Simulation summary

optB88-vdW//rev-vdW-DF2 run on cyclo[CH(SiCl3)CHCHCHCH](ads) on CoSi2(110), Co/Si-terminated (remark: the same calculation in rev-vdW-DF2 missed its lab check) finished: adsorption energy (negative if bound) = -1.56 eV, formation energy (against HCl(g), SiH4(g), CH4(g) and H2(g)) = 1.76 eV
rev-vdW-DF2//r²SCAN+rVV10 run on bare (100) face of TiN, reaction [C2H3O2]* + Mo(PhEt)2 → [C2H3O2]Mo(PhEt)* + PhEt (Mo(PhEt)2 = bis(ethylbenzene)molybdenum) at a full inhibitor layer of acetic acid (bound by AcOH → C2H3O2* + ½ H2; 5.6 per nm²), less one molecule per cell,, surface cell area 1.78 nm² (remark: not checked against measurements) finished: reaction energy (from the separated reactants to the adsorbed products) = -0.96 eV, reaction energy (from the separated reactants to the separated products) = -0.61 eV
ωB97X-D3(BJ) run on gaseous GaF2(NH2)⁻, doublet, anion of: amidodifluorogallium finished: zero-point energy = 0.762 eV, lowest harmonic wavenumber = 29 cm-1, highest harmonic wavenumber = 3595 cm-1
PBEsol + non-self-consistent spin-orbit coupling on rescaled r²SCAN geometries run on TaP (space group No. 109), free-standing 0.78 nm diameter [100] nanowire, Ta5P5 per period, 10 atoms in total finished: density of states at the Fermi level = 0.300 states/(eV atom)
rev-vdW-DF2 on r²SCAN+rVV10 geometries run on Si27C18O45H54 model of porous organosilicate glass (SiCOH) with two methyls for every three silicon atoms, one CH4 molecule (remark: not checked against measurements; the glass is a bond-switching model; in some cells a lower path may be missing, or the top is approximate, as no saddle converged, or one of the path's saddles is unconfirmed, so the barrier may be too low, or the gas only turns or shifts at the saddle, or what the saddle joins is unconfirmed) finished: barrier to permeation (highest point of the easiest path through the glass, relative to the free gas, median over 5 cells) = -0.11 eV, barrier to diffusion (highest point of the easiest path through the glass, relative to the lowest site, median over 5 cells) = 0.14 eV
ωB97M-V/SMD//B3LYP-D4 run on the third transition state in the aqueous cleavage of the Si-N bond of Si(NH2)3-N(CH3)SiH3 (a cluster model of SiCN) by HF, 3 further explicit waters, etchant at 1 mol/L, associative path; at this point: H transfer finished: Si-N Wiberg bond order (bond to the leaving group) = 0.37, intrinsic atomic orbital charge on the central Si = 1.77 e, intrinsic atomic orbital charge on the leaving N = -0.78 e
r2SCAN run on amorphous Ga-Zn mixed oxide with a molar Ga-to-Zn ratio of 1:5, O atom (bonded to 1 Ga and 3 Zn; 3.89 Å from the defect) at interstitial H (charge -1; as a hydroxyl; nearest metals Zn at 2.2 Å, Ga at 2.3 Å, Zn at 2.5 Å, Zn at 2.6 Å and Zn at 2.7 Å) (remark: such values missed their lab check; a learned potential made the glass; metals trap two of the electrons, and in HSE06 such forms are almost never as stable as charge +1; includes a lasting rearrangement of the glass) finished: quadrupole coupling C_Q of ¹⁷O = 3.77 MHz, field-gradient asymmetry η = 0.78
B3LYP-D4/C-PCM run on intermediate 2 of the aqueous SiF3-NHSiH3 + H2F3⁻ reaction (silicon nitride cluster model, Si–N cleavage), 3 further explicit waters, etchant at 1 mol/L, associative path; at this point: adduct finished: Si-N distance (bond to the leaving group) = 1.905 Å
optB88-vdW//rev-vdW-DF2 run on reaction Me-amd* → CH3NC(CH3)NCH2* + H* on Al/Ni-terminated NiAl(110), Me-amd: N,N'-dimethylacetamidinate (remark: not checked against measurements) finished: reaction energy (each species adsorbed separately) = 0.39 eV
PBEsol on r²SCAN geometries run on GaSb (space group No. 216), slip by 1/2[1-10] on (111), shuffle-set slip, 2×10²⁰ valence-band holes per cubic centimeter (remark: not checked against measurements) finished: unstable stacking fault energy (relaxed only along the normal) = 883 mJ/m²
CCSD(T)//ωB97X-D3(BJ) run on gaseous AlMe2(NH2), name: amidodimethylaluminium finished: vertical ionization energy = 9.71 eV
r²SCAN+rVV10 run on Zn-Nb co-doped h-BN-like GaN (25% Zn, 12.5% Nb of cation sites), constrained to be planar, zero stress, one Ga30Zn12Nb6N48 special quasirandom structure (SQS) finished: mean Bader charge of Ga = 1.69 e, mean Bader charge of Nb = 2.38 e, mean Bader charge of Zn = 1.13 e, mean Bader charge of N = -1.64 e
RPBE on rescaled r²SCAN geometries run on excess hydrogen atom in a-Ir45Ta55, in one cell, at the highest saddle of the easiest endless path, with nearby atoms Ir 1.70, Ta 1.86, Ta 1.86 Å away, without zero-point energy (remark: the same calculation in r2SCAN missed its lab check on diffusion barriers; for H in metallic glasses such barriers are mostly above the measured ones; a learned potential made the glass) finished: activation energy of permeation (per atom, from H2 gas) = 0.65 eV, activation energy of diffusion = 0.84 eV
optB88-vdW//rev-vdW-DF2 run on WBr5(g) + 13/4 SiH2Cl2(g) → WSi2(s) + 5/4 SiBr4(g) + 13/2 HCl(g) (remark: this method missed its lab check, putting depositions too far uphill) finished: electronic reaction energy = 1.86 eV, reaction free energy with each gas at 1 bar (200 °C) = -0.06 eV, reaction free energy with each gas at 1 bar (300 °C) = -0.43 eV, reaction free energy with each gas at 1 bar (400 °C) = -0.81 eV
LDA run on perovskite CaTiO3 supercell of 8 formula units with 1 Ti replaced by Sc and another 1 by Nb, most stable configuration found, fully relaxed, P1 symmetry, pseudocubic a ≤ b ≤ c, clamped single-domain values at 0 K (remark: the same calculation in r2SCAN+rVV10 missed its lab check; the cell is polar, so this may be a frozen ferroelectric's response; r2SCAN+rVV10 overestimates undoped CaTiO3's permittivity) finished: permittivity between fields of ±1 MV/cm (along a) = 123, polarization induced by 1 MV/cm (along a, in the stiffer sense) = 9.51 μC/cm², energy density stored at 1 MV/cm (along a, in the stiffer sense) = 4.24 J/cm³, polarization induced by 1 MV/cm (along a, in the softer sense) = 12.05 μC/cm², energy density stored at 1 MV/cm (along a, in the softer sense) = 4.59 J/cm³
ωB97M-V//ωB97X-D3(BJ) run on InCl2 + NH3 dissociation channel of the isolated InCl2(NH3) molecule (remark: not checked against measurements) finished: bond dissociation energy at 0 K = 0.90 eV
rev-vdW-DF2 run on Rh(acac)(cod) adsorbed on Rh(211) precovered with 11.2 H per nm², 1.78 nm² cell, acac: acetylacetonate, cod: 1,5-cyclooctadiene (remark: this method missed its lab check on clean surfaces) finished: adsorption energy (negative if bound) = -2.04 eV, change in adsorption energy from the clean surface (positive if weaker) = 0.90 eV
ωB97M-V//ωB97X-D3(BJ) run on H atom elimination from CoH(CO) upon gas-phase electron capture to leave the Co(CO)⁻ anion (remark: not checked against measurements; unsure, as CCSD(T) disagrees; spin-contaminated) finished: thermochemical threshold energy at 0 K = 2.45 eV
transition-state theory on optB88-vdW//r²SCAN+rVV10 run on Si(100)-(2×1), with one H on each dimer atom, tricarbonyl(trimethylenemethane)ruthenium adsorbed on a full inhibitor layer of butylphosphonic acid (bound by BuPO3H2 + H* → PC4H10O3* + H2; 5.1 per nm²), less one molecule per cell,, 1.18 nm² cell, gas at 10 Pa (remark: not checked against measurements; with estimated vibrations) finished: log10 of the equilibrium fractional coverage by the intact molecule, ignoring reactions (250 °C) = -6.9
HSE06 run on wurtzite AlN (space group No. 186), C_{i} defect, charge +3, spin 1/2, about C3v symmetry, nucleus: N with 1 C at 1.47 Å and 3 Al at 1.94 to 2.01 Å, 1.47 Å from the atom with the most spin, mean of 3 alike (remark: this charge is never the stable one; a lower, rearranged state exists) finished: net p spin on the atom (in its PAW sphere) = 0.048 electrons
HSE06 + one-dimensional multiphonon theory run on wurtzite GaN (space group P63mc), interstitial Ir, net spin 0 μB at charge +3 and 1 μB at charge +2, in a metastable form at charge +2 (remark: one charge is never the lowest (negative U); the carrier changes its orbital on the way; the repulsion is overstated; such values missed their lab check badly, and real capture can be far faster) finished: direct multiphonon capture cross-section at 300 K (hole capture at charge +2) = 1.7e-21 cm², direct multiphonon capture cross-section at 150 K (hole capture at charge +2) = 3.5e-23 cm², direct multiphonon capture cross-section at 450 K (hole capture at charge +2) = 1.2e-20 cm², direct multiphonon capture coefficient at 300 K (hole capture at charge +2) = 1.7e-14 cm³/s, activation energy of the capture cross-section near 300 K (hole capture at charge +2) = 0.13 eV
PBE0-D3(BJ)//ωB97X-D3(BJ) run on gas-phase dissociative ionization e⁻ + imidazole → C3H3N2⁺ (SMILES C1=CN=C[N]1) + H + 2 e⁻ finished: thermochemical threshold energy at 0 K = 13.78 eV
optB88-vdW//rev-vdW-DF2 run on dissociation of adsorbed CH2CNCH into adsorbed CHCNCH and H on the Al/Ir-terminated IrAl(110) surface (remark: not checked against measurements) finished: reaction energy (each species adsorbed separately) = -0.04 eV
HSE06 ΔSCF on r²SCAN geometries run on HfZrO4 (space group Pc), vacancy of Hf next to interstitial H, polar orthorhombic phase, Hf and Zr in alternate (001) planes, charge -3, atom: O with 1 H at 0.97 Å, 1 Hf at 2.14 Å and 1 Zr at 2.18 Å, 1.0 Å from the defect (remark: such values missed their lab check) finished: core-level O 1s binding-energy shift (relative to the same site in the perfect crystal) = 0.98 eV, core-level O 1s binding-energy shift (relative to the mean over O's sites in the perfect crystal) = 0.73 eV